Calculated properties

## CaPbO₃ (calcium metaplumbate) [R3̄, #148], on the lattice of CaSnO3
PBEsol results
computed band-gap energy: 1.96 eV